Computed values

r²SCAN run on O diffusion in bulk bcc Nb (remark: this method missed its lab check) finished: diffusion barrier of interstitial O = 1.10 eV